Compound & System & Functional & Remark & Absolute height of the 1st of 3 peaks in the oxygen K-edge absorption spectrum [Mb] & Absolute height of the 2nd of 3 peaks in the oxygen K-edge absorption spectrum [Mb] & Absolute height of the 3rd of 3 oxygen K-edge absorption peaks [Mb] \\
\hline
InGaZnO$_4$ (amorphous, low density, 5.24 g/cm³) & O atom (of a hydroxyl; neighbours Zn at 1.97 Å (which has 4 O), Zn at 2.17 Å (4 O), In at 2.20 Å (5 O); H at 0.970 Å; 0.97 Å from the defect) at interstitial H (charge +1; as a hydroxyl; nearest metals Zn at 2.4 Å, In at 2.6 Å, Zn at 2.6 Å, Zn at 2.8 Å and In at 2.9 Å), spectrum broadened by 1 eV, photon energies calibrated using the experimental ZnO peak & r2SCAN with half a core hole & not checked against measurements; a learned potential made the glass & 1.65 & 0.69 & 0.63 \\